{"compound": "a-In-Zn-O (cation ratio In:Zn = 1:3)", "system": "Zn atom (bonded to 4 O; 2.76 Å from the defect) at an O vacancy holding one H (charge -1; as H on metal; the missing O was bonded to 2 In and 2 Zn; nearest metals Zn at 1.9 Å, In at 1.9 Å, Zn at 2.1 Å, In at 2.4 Å and Zn at 2.7 Å)", "method": "r2SCAN", "remark": "such values missed their lab check; a learned potential made the glass; it may ionize in a larger cell; metals trap two of the electrons, and in HSE06 such forms are almost never as stable as charge +1", "⁶⁷Zn quadrupole coupling C_Q (eQV_zz/h) [MHz]": 7.2, "electric field gradient asymmetry parameter": 0.25}
{"compound": "amorphous In-Ga-Zn oxide (In:Ga:Zn = 2:1:3)", "system": "Zn atom (bonded to 4 O; to 5 O without the defect; 3.98 Å from the defect) at an O vacancy holding two H (charge 0; as two H on metals; the missing O was bonded to 1 Ga and 3 Zn; nearest metals Zn at 1.9 Å, Zn at 2.0 Å, Zn at 2.5 Å, Ga at 3.2 Å and Zn at 3.3 Å)", "method": "LAK on r2SCAN geometries", "remark": "such values missed their lab check; a learned potential made the glass", "⁶⁷Zn quadrupole coupling C_Q (eQV_zz/h) [MHz]": -19.2}
{"compound": "a-Ga-Zn-O (cation ratio Ga:Zn = 1:5)", "system": "Zn atom (bonded to 4 O; 3.77 Å from the defect) at an O vacancy holding two H (charge 0; as two H on metals; the missing O was bonded to 4 Zn; nearest metals Zn at 1.6 Å, Zn at 2.1 Å, Zn at 2.1 Å, Zn at 2.7 Å and Zn at 3.5 Å)", "method": "LAK on r2SCAN geometries", "remark": "such values missed their lab check; a learned potential made the glass; includes a lasting rearrangement of the glass; the sign means little, as η is near 1", "⁶⁷Zn quadrupole coupling C_Q (eQV_zz/h) [MHz]": -18.0}
{"compound": "amorphous In-Zn oxide (In:Zn = 1:2)", "system": "Zn atom (bonded to 4 O at 1.91 to 2.06 Å), defect-free, quenched sample 4", "method": "LAK on r2SCAN geometries", "remark": "such values missed their lab check; a learned potential made the glass", "⁶⁷Zn quadrupole coupling C_Q (eQV_zz/h) [MHz]": 24.1}
{"compound": "amorphous In-Ga-Zn oxide (In:Ga:Zn = 1:3:6)", "system": "Zn atom (bonded to 4 O; 2.89 Å from the defect) at an O vacancy (charge +2; the missing O was bonded to 1 In, 1 Ga and 2 Zn; nearest metals Ga at 2.2 Å, Zn at 2.2 Å, Zn at 2.3 Å, In at 2.5 Å and Zn at 2.9 Å)", "method": "r2SCAN", "remark": "such values missed their lab check; a learned potential made the glass", "⁶⁷Zn quadrupole coupling C_Q (eQV_zz/h) [MHz]": -22.4, "electric field gradient asymmetry parameter": 0.38}
{"compound": "amorphous In-Zn oxide (In:Zn = 1:5)", "system": "Zn atom (bonded to 4 O; 3.50 Å from the defect) at an O vacancy holding two H (charge +2; as one H on metal and a hydroxyl; the missing O was bonded to 2 In and 2 Zn; nearest metals Zn at 1.8 Å, In at 2.4 Å, In at 2.4 Å, Zn at 2.8 Å and Zn at 3.6 Å)", "method": "LAK on r2SCAN geometries", "remark": "such values missed their lab check; a learned potential made the glass", "⁶⁷Zn quadrupole coupling C_Q (eQV_zz/h) [MHz]": 14.5}
{"compound": "a-Ga-Zn-O (cation ratio Ga:Zn = 2:1)", "system": "Zn atom (bonded to 5 O; 2.07 Å from the defect) at an O vacancy with one H 3.6 Å away (charge -1; as H on metal; the missing O was bonded to 2 Ga and 1 Zn; the metals nearest to the vacant site are Ga at 1.5 Å, Ga at 1.6 Å, Zn at 2.1 Å, Ga at 3.2 Å and Ga at 3.2 Å)", "method": "r2SCAN", "remark": "such values missed their lab check; a learned potential made the glass; metals trap two of the electrons; includes a lasting rearrangement of the glass", "⁶⁷Zn quadrupole coupling C_Q (eQV_zz/h) [MHz]": -11.2, "electric field gradient asymmetry parameter": 0.64}
{"compound": "a-Ga-Zn-O (cation ratio Ga:Zn = 1:2)", "system": "Zn atom (bonded to 4 O at 1.93 to 1.99 Å), defect-free, quenched sample 3", "method": "r2SCAN with semicore states", "remark": "such values missed their lab check; a learned potential made the glass", "⁶⁷Zn quadrupole coupling C_Q (eQV_zz/h) [MHz]": -16.2}